Simulation summary

Crystal & Symmetry & Case & Method & Remark & Result \\
\hline
K2TlInAu4I8 & #16 & - & PET-MAD-S 1.6 (machine-learned potential) & - & shear modulus (VRH average) 3.26 GPa; E_Hill 8.87 GPa; Γ-point frequency of the computational cell's topmost phonon branch 186.2 cm-1; Poisson's ratio (Hill) 0.360; longitudinal sound velocity vl (polycrystalline) 1.592 km s⁻¹; isotropic aggregate VS 0.744 km s⁻¹ \\
Sn3Ge8Si3 & #1 & substitutional lead impurity at the silicon site (next to 4 Ge), 1 in 6 & SG4 & doubtful: it includes the strain energy of another functional's geometry & energy of substitution 0.67 eV \\
(101)-oriented Au8Al surface & #139 & 3.6 Å film & SevenNet-l3i5 (machine-learned potential) & - & surface energy γ 0.81 J/m^2 \\
Sr2Rh4Sn3Sb & C222 & Ga substituting for Sn (5-fold site), 1 in 9 & HSE06 & - & N(E) within ~0.4 eV of EF 0.387 states/eV per atom \\
(001)-oriented Hf2CN surface & #141 & 9.1 Å film & HSE06 & doubtful & work function Φ 2.73 eV \\
r-TiAl2 & - & neutral vacant titanium site, 24-atom cell & r2SCAN & - & N(E) within ~0.4 eV of EF 0.422 states/eV per atom \\
(100)-oriented CrB-type ScGa surface & - & 15.8 Å film & HSE06 & - & calculated band gap 0.00 eV \\
(001)-oriented Fe4Co3 surface & #139 & 9.8 Å film & optPBE-vdW & - & magnetization M 2.37 μ_B/atom \\